Calculations on an N atom (in C4H13N2Si; bonded to 2 C and Si) of the adsorbed product of the step O-H* + SiH(NMe2)3 → O-SiH(NMe2)2* + HNMe2 on hydroxyl-covered monoclinic ZrO₂(1̄11) with a bridging OH density of 4.5 × 10¹⁴ cm⁻² (coverage = 0.75/nm2) with r2SCAN ΔSCF on r2SCAN+rVV10 geometries (remark: its lab check passed, but had no case like this; the product may have lower forms) yield a core-level N 1s binding energy (from the vacuum level of the adsorbate-free surface, calibrated to one measured line) of 403.57 eV.
Calculations on an added N atom (bonded to 1 O at 1.47 Å, 1 Si at 1.78 Å, 1 Zn at 1.91 Å and 1 In at 2.28 Å; 0.3 Å into the amorphous InGaZnO4 from the interface) at an O vacancy with added N (charge +1; 0.3 Å into the amorphous InGaZnO4 from the interface) in a stack of amorphous SiO2 on amorphous InGaZnO4 with HSE06 ΔSCF (remark: atoms' shifts narrowly missed their lab check; one small model of the interface; includes a wider rearrangement of the stack) yield a core-level N 1s binding energy (from the valence band maximum of amorphous InGaZnO4, calibrated to one measured line) of 396.58 eV.
With HSE06 ΔSCF, we obtain for an added N atom (bonded to 1 N at 1.56 Å, 1 Al at 1.84 Å and 1 In at 2.09 Å; 0.2 Å into the amorphous Al2O3 from the interface) at an O vacancy with 2 N in place of 2 O beside it (charge +2; 0.6 Å into the amorphous Al2O3 from the interface) in a stack of amorphous Al₂O₃ film on amorphous InGaZnO₄ (remark: atoms' shifts narrowly missed their lab check; one small model of the interface; includes a wider rearrangement of the stack; an unsure alignment; atoms move off their sites) a core-level N 1s binding energy (on a scale that puts the mean O 1s line of the amorphous Al2O3 at 531 eV, calibrated to one measured line of each element) of 398.01 eV.
With r2SCAN ΔSCF, we obtain for an added N atom (bonded to 3 Hf at 2.01 to 2.21 Å and 1 Ti at 2.37 Å; 2.4 Å into the amorphous HfO2 from the electrode's outer plane) at N on O's site (2.4 Å into the amorphous HfO2 from the electrode's outer plane) in a stack of a-HfO₂ between two TiN(001) contacts (remark: atoms' shifts narrowly missed their lab check; one small model of the interface; the stack has a lower, rebuilt form; includes a wider rearrangement of the stack) a core-level N 1s binding energy (from the Fermi level, calibrated to one measured line) of 396.48 eV and a core-level N 1s binding-energy shift (relative to the mean line inside the electrode without the defect) of -0.64 eV.
Calculations on an N atom (bonded to 2 C and Sn, and to Ta of the surface; one of 2 alike) of intact adsorbed Sn(NMe2)4 on TaN(100) (cubic, clean, distorted) (coverage = 0.65/nm2) with RPBE ΔSCF on r2SCAN+rVV10 geometries (remark: its lab check passed, but had no case like this; the thin slab distorts; the surface is metastable, as it has a lower form; the slab is probably too thin, so it may be 0.4 eV off; at best metastable, as a reacted form is lower) yield a core-level N 1s binding energy (from the Fermi level, calibrated to one measured line) of 399.47 eV and a core-level N 1s binding-energy shift (relative to the substrate's own line) of 1.02 eV.
With r2SCAN ΔSCF on r2SCAN+rVV10 geometries, we obtain for an N atom (in C4H13N2OZr; bonded to 2 C and Zr, and to Ga of the surface) of the adsorbed product of the step O-Zr(NMe2)3* + H2O → O-Zr(NMe2)2(OH)* + HNMe2 (earlier: Zr(NMe2)4 binds at O-H and loses NMe2 as HNMe2) on amorphous InGaZnO4 with 6.9 OH per nm² (coverage 0.86 per nm²) (remark: its lab check passed, but had no case like this; one small patch, and a learned potential made the glass; the surface is metastable, as it has a lower form; the product may have lower forms) a core-level N 1s binding energy (from the vacuum level of the adsorbate-free surface, calibrated to one measured line) of 403.51 eV.
With HSE06 ΔSCF on r2SCAN+rVV10 geometries, we obtain for an N atom (in C9H17N2Zr; bonded to 2 C and Zr) of the adsorbed product of the step O-H* + ZrCp(NMe2)3 → O-Zr(C5H5)(NMe2)2* + HNMe2 on OH-terminated amorphous HfO₂ (6.7 OH nm⁻²) (coverage = 0.84/nm2) (remark: its lab check passed, but had no case like this; one small patch, and a learned potential made the glass; the product may have lower forms) a core-level N 1s binding energy (from the vacuum level of the adsorbate-free surface, calibrated to one measured line) of 401.87 eV.
Calculations on an N atom (bonded to 1 H at 1.03 Å and 3 Si at 1.83 to 1.90 Å; bonded to the added H; 0.8 Å into the 4H-SiC from the interface) at interstitial H (charge +1; at the interface) in a stack of model of the nitrided SiO₂–4H-SiC(112̄0) interface with PBEsol ΔSCF on HSE06 geometries (remark: atoms' shifts narrowly missed their lab check; one small model of the interface) yield a core-level N 1s binding energy (from the valence band maximum of 4H-SiC, calibrated to one measured line) of 399.44 eV.